DFT results

| crystal | symmetry | functional | result |
|---|---|---|---|
| La3In5O12 | Ia-3d | r2SCAN shifted to the HSE06 gap | refractive index at long wavelengths 1.98; electronic permittivity 3.92; refractive index at 589 nm 2.03; Abbe number 27; onset of direct absorption at 1 per μm 3.82 eV; calculated onset above band gap 0.15 eV |
| RbLuZnO3 | Cmcm | r2SCAN shifted to the HSE06 gap | refractive index at long wavelengths 1.80; electronic permittivity 3.23; refractive index at 589 nm 1.83; birefringence at long wavelengths 0.081; birefringence at 589 nm 0.086; Abbe number 39 |